Simulation summary

Calculations on an O atom (neighbours Zn at 1.91 Å (which has 3 O), In at 2.10 Å (5 O), In at 2.10 Å (4 O); 2.87 Å from the defect) at an O vacancy (charge 0; the missing O was bonded to 2 In, 1 Ga and 1 Zn; nearest metals Zn at 1.8 Å, Ga at 1.9 Å, In at 2.6 Å, In at 2.6 Å and Ga at 3.3 Å) in reduced-density amorphous InGaZnO$_{4}$ (ρ = 4.75 g cm⁻³) (broadened by 1 eV, energy scale aligned to the experimental peak of ZnO) with LAK with a full core hole on r²SCAN geometries (remark: such values missed their lab check; a learned potential made the glass) yield an onset of the O K-edge absorption (where the cross-section reaches 0.25 Mb) of 531.30 eV, a centroid of the O K-edge absorption (over 528 to 548 eV) of 538.36 eV, a peak energy of the O K-edge absorption (1st of 3 peaks) of 532.5 eV, a peak energy of the O K-edge absorption (2nd of 3 peaks) of 539.5 eV and a peak energy of the O K-edge absorption (3rd of 3 peaks) of 544.5 eV.